First-principles data

With PET-MAD-S 1.6 (machine-learned potential), we obtain for Na3Ag2F5 [Immm] (-2% uniaxial strain along [001]) an elastic strain energy of 0.737 meV/atom and a stress along the uniaxial loading direction (positive for tension) of -0.887 GPa.